Simulation summary

According to r²SCAN, an interstitial O atom in Mg15Th (P-6m2) has a binding energy (BE) of one additional O atom of 4.91 eV, a partial atomic volume of a single added O atom of 6.1 Å³ and an O-induced change in net cell magnetic moment (one atom added) of 0.00 μB.